formula  case  theory  shortest nonbonded distance from adsorbate O to surface B [Å]  largest change in O-O bond length on adsorption [Å]
O3 on an unsupported h-BN monolayer  non-dissociative adsorption, θ = 0.74 nm⁻²  r2SCAN+rVV10  2.85  0.006